Simulation summary

Task: estimate the r2SCAN+rVV10 result for a 2-atom W cluster on bare InP(110) (lowest form found, including any reaction with the surface) (remark: an atom lies within the surface; the lowest form lies wholly beneath the top layer; it reacts with the surface, and a lower structure may well be missing).
Answer: minimum intra-cluster W-W bond length 2.44 angstrom and overall charge state of the cluster from Bader charge analysis 1.66 e

Q: What does LAK on r2SCAN geometries give for an O atom (bonded to 3 Zn at 1.84 to 1.92 Å) in amorphous oxide of Ga and Zn in the atomic ratio 1:5 (defect-free, quenched sample 4) (remark: such values missed their lab check; a learned potential made the glass)?
A: The oxygen-17 quadrupolar coupling C_Q is 3.02 MHz.